Simulation summary

Formula; System; Method; ΔE_sub [eV]
C40 tungsten disilicide; Au_Si defect, site fraction 1/18; DFT (r2SCAN); 1.51